Computed values

| Formula | Space group | Case | Theory | Remark | Result |
|---|---|---|---|---|---|
| fluorite-type platinum dialuminide | Fm-3m, #225 | neutral vacant Pt site (Va_Pt), supercell of 24 atoms | DFT-PBEsol | - | mean outward shift of the defect site's first shell of neighbours 0.022 Å; largest shift of a host atom 0.022 Å |
| orthorhombic magnesium zinc oxide (Mg3Zn2O5) | Immm, #71 | - | DFT-r2SCAN | - | volume 9.5 Å³/atom |
| rhombohedral TlSbPBr | R3m, #160 | - | DFT-PBE | - | volume 30.5 Å³/atom |
| orthorhombic zirconium titanium oxide (ZrTi3O8) | C222, #21 | neutral vacant O site (Va_O) (site 1 of 3), supercell of 36 atoms | DFT-r2SCAN | doubtful | net spin moment of the cell 1.926 μB |
| orthorhombic tantalum niobium germanide (Ta2NbGe6) | C222, #21 | (001) surface plane, d_slab = 20.4 Å | DFT-PBE | - | mean distance to the nearest neighbour 2.641 Å; distance between the film's outermost nuclei 18.61 Å; shortest distance between two atoms 2.568 Å |
| InAlSb2 | P3m1 | (11-20) surface, 4.5 Å film | optB88-vdW | - | surface energy 0.44 J/m2 |
| orthorhombic potassium gold sulfide (KAuS) | Cmcm, #63 | substitutional N on the S site (N_S), on 1 of 8 sublattice sites | DFT-r2SCAN | - | lattice constant a 6.263 Å; lattice constant b 7.621 Å; lattice constant c 6.856 Å; mean distance from the doped site to its 2 nearest neighbours 2.002 Å; change in volume per atom -1.121 % |
| TiH2 (titanium hydride) | - | film with its surfaces parallel to the (111) planes, ≈10-Å-thick layer | WC | - | density of states within about 0.2 eV of the Fermi level 0.750 states/eV per atom |
| cubic KCsTeCl6 | F-43m, #216 | neutral vacant Cs site (Va_Cs), supercell of 36 atoms | DFT (LDA) | - | largest spin moment on one atom 0.040 μB |
| trigonal scandium indium nitride (Sc2InN3) | P-3m1, #164 | substitutional Hg on the In site (Hg_In), biaxial ε_∥ = +3% in (0001) ({111} in cubic indices), 1/4 substitution | DFT-r2SCAN | doubtful: it includes the strain energy of another functional's geometry | substitution energy 3.59 eV |
| rock-salt ZnO | Fm-3m | H substituting for O, 25% H | DFT-r2SCAN | doubtful | net spin moment of the cell 0.157 μB; largest spin moment on one atom 0.013 μB |
| rhombohedral SnSi4C3Ge2 (11-20) | R3m, #160 | d_slab = 5.3 Å | DFT-r2SCAN | doubtful: it includes the strain energy of another functional's geometry | surface energy 0.98 J/m2 |
| trigonal cobalt nickel silicide (Co2NiSi6) | P-3m1, #164 | (10-10) surface plane, d_slab = 6.5 Å | DFT (LDA) | doubtful: it includes the strain energy of another functional's geometry | surface energy 2.21 J/m2 |
| orthorhombic Al3AsP2 | Cmc2_1, #36 | - | DFT-PBE | - | energy of formation -0.58 eV/atom |
| Nb2AsP | Imm2 | (010) surface, 6.8 Å film | WC+SOC | - | work function 4.65 eV |
| tetragonal FeCo4 intermetallic | I4/mmm, #139 | - | EAM (force field) | without LO-TO splitting | top optical phonon 293 cm-1 |
| tetragonal SnMg2SiN4 | I-4, #82 | - | WC | doubtful: it includes the strain energy of another functional's geometry | energy of formation -0.96 eV/atom |
| monoclinic H2PbFe2As2O10 | C2/m, #12 | substitutional Pt on the Fe site (Pt_Fe), 16.7% Pt doping | DFT-r2SCAN | not the ground state | net spin moment of the cell 24 μB; largest spin moment on one atom 3.862 μB |
| trigonal tellurium (0001) | P3_121, #152 | d_slab = 6.0 Å | RPBE+D3 | doubtful: it includes the strain energy of another functional's geometry | surface energy 0.32 J/m2 |
| rhombohedral Al2AsSb | R3m, #160 | substitutional Mg on the Al site (Mg_Al) (next to 3 As and 1 Sb), on 1 of 14 sublattice sites | DFT-PBE | - | calculated widest gap near the Fermi level 0.632 eV; calculated gap between filled and empty levels 0.000 eV |
| Sb2Te3 | - | neutral Te-on-Sb antisite in a sheet, 35-atom cell | WC | - | work function 4.28 eV |
| tetragonal LiBGeO4 (100) | I-4, #82 | d_slab = 4.6 Å | HSE06@PBE | - | calculated band gap 5.61 eV |
| orthorhombic Hf2CSi (100) | Pmn2_1, #31 | d_slab = 8.0 Å | DFT-PBEsol | - | density of states within about 0.2 eV of the Fermi level 0.530 states/eV per atom |
| orthorhombic PtPdCo2 intermetallic | Pmmm, #47 | (110) surface plane, d_slab = 6.5 Å | DFT-PBE | - | mean distance to the nearest neighbour 2.587 Å; distance between the film's outermost nuclei 4.421 Å; shortest distance between two atoms 2.572 Å |